DFT results

crystal; space group; case; theory; remark; result
tungsten telluride W₃Te₄; P6₃/m, #176; +1.5% [1-100] uniaxial strain; PET-OMat-S (machine-learned potential); -; "ΔE vs. the undeformed cell 1.775 meV/atom; σ_uniaxial (tensile > 0) 1.463 GPa"
gallium aluminum phosphide Ga₃AlP₄; P-4m2, #115; (001) in-plane biaxial strain of +1.5%; LAK; -; "ΔE vs. the undeformed cell 4.967 meV/atom; mean in-plane stress σ∥ (positive = tensile) 2.385 GPa"
Ba3SrC8; C2; +3.6% shear strain between [100] and [010]; r2SCAN; -; "ΔE vs. the undeformed cell 2.607 meV/atom; shear stress τ 1.020 GPa"
α-AgGaO2; R-3m; -2% biaxial strain in the (0001) plane; PET-OMAD-S (machine-learned potential); -; "ΔE vs. the undeformed cell 9.182 meV/atom; mean in-plane stress σ∥ (positive = tensile) -6.418 GPa"
magnesium zinc indium selenide MgZn₂In₂Se₆; P1, #1; (100) in-plane biaxial strain of +2%; MACE-MPA-0 (machine-learned potential); -; "ΔE vs. the undeformed cell 4.046 meV/atom; mean in-plane stress σ∥ (positive = tensile) 1.147 GPa"
Zn₅Se₃STe; Cm, #8; (001) in-plane biaxial strain of -1%; Stillinger-Weber (force field); -; "ΔE vs. the undeformed cell 1.702 meV/atom; mean in-plane stress σ∥ (positive = tensile) -1.177 GPa"
WSSe; P-3m1, #164; (0001) in-plane biaxial strain of -2.4%; GFN1-xTB (tight binding); doubtful: it relaxed to a cell whose proportions differ from the given one's by over 8%; "ΔE vs. the undeformed cell 14.92 meV/atom; mean in-plane stress σ∥ (positive = tensile) -5.795 GPa"
beryllium magnesium zinc telluride BeMg₂Zn₂Te₅; R3m, #160; -1.2% [1-100] uniaxial strain; PET-OMAD-S+D3(BJ) (machine-learned potential); -; "ΔE vs. the undeformed cell 0.590 meV/atom; σ_uniaxial (tensile > 0) -0.599 GPa"
GaAlB₂P₄; Pm, #6; (100) in-plane biaxial strain of -0.8%; PBEsol; -; "ΔE vs. the undeformed cell 1.703 meV/atom; mean in-plane stress σ∥ (positive = tensile) -2.196 GPa"
lithium beryllium arsenide LiBeAs; P4/nmm, #129; +3% biaxial strain parallel to (100), zero out-of-plane strain; r2SCAN+D3(BJ); -; "ΔE vs. the undeformed cell 11.83 meV/atom; mean in-plane stress σ∥ (positive = tensile) 4.179 GPa"
KTlTeSe₄; Cm, #8; (001) in-plane biaxial strain of +0.8%; PBEsol; -; "ΔE vs. the undeformed cell 0.447 meV/atom; mean in-plane stress σ∥ (positive = tensile) 0.304 GPa"
Zn2SnSiN4; I-4; +2% biaxial strain in the (001) plane; PBEsol; -; "ΔE vs. the undeformed cell 5.917 meV/atom; mean in-plane stress σ∥ (positive = tensile) 3.963 GPa"
laitakarite (Bi4Se3); R-3m; +3% biaxial strain in the (0001) plane; GFN1-xTB (tight binding); -; "ΔE vs. the undeformed cell 10.46 meV/atom; mean in-plane stress σ∥ (positive = tensile) 2.054 GPa"
FeSi; Pm-3m; +2% biaxial strain in the (110) plane; TM; -; "ΔE vs. the undeformed cell 10.97 meV/atom; mean in-plane stress σ∥ (positive = tensile) 8.371 GPa"
Hg₂Cd₃S₄Se; R3m, #160; +3% biaxial strain parallel to (0001), zero out-of-plane strain; Stillinger-Weber (force field); -; "ΔE vs. the undeformed cell 20.00 meV/atom; mean in-plane stress σ∥ (positive = tensile) 3.958 GPa"
SrInClBr₂; P2₁/m, #11; (001) in-plane biaxial strain of -2.4%; MACE-MPA-0 (machine-learned potential); -; "ΔE vs. the undeformed cell 3.229 meV/atom; mean in-plane stress σ∥ (positive = tensile) -0.600 GPa"
Cs3TlF4; R3m; +2% biaxial strain in the (0001) plane; PBEsol; -; "ΔE vs. the undeformed cell 1.956 meV/atom; mean in-plane stress σ∥ (positive = tensile) 0.601 GPa"
HfSn3O8; P-4m2; -1.5% uniaxial strain along [001], other dimensions held; optB88-vdW; -; "ΔE vs. the undeformed cell 1.792 meV/atom; σ_uniaxial (tensile > 0) -2.792 GPa"
Co₂SbAsS₂; P2₁, #4; +1% [001] uniaxial strain; MS1; -; "ΔE vs. the undeformed cell 1.279 meV/atom; σ_uniaxial (tensile > 0) 2.762 GPa"
2H-Ge; -; uniaxial [1-100] strain of +3%, laterally clamped; r2SCAN; -; "ΔE vs. the undeformed cell 7.872 meV/atom; σ_uniaxial (tensile > 0) 4.064 GPa"
Ca5Se4Te; I4/m; -3% biaxial strain in the (001) plane; WC; -; "ΔE vs. the undeformed cell 21.09 meV/atom; mean in-plane stress σ∥ (positive = tensile) -4.535 GPa"
In₂Ga₄NP₄As; P1, #1; +1% biaxial strain parallel to (100), zero out-of-plane strain; PBEsol; -; "ΔE vs. the undeformed cell 2.405 meV/atom; mean in-plane stress σ∥ (positive = tensile) 1.856 GPa"
Hf₃Nb₅Ru₄ intermetallic; I4/mmm, #139; +2% [001] uniaxial strain; PBEsol; doubtful; ΔE vs. the undeformed cell 2.793 meV/atom
NaAcSbH; P-6m2, #187; uniaxial [0001] strain of +2%, laterally clamped; PBEsol; -; "ΔE vs. the undeformed cell 2.475 meV/atom; σ_uniaxial (tensile > 0) 1.704 GPa"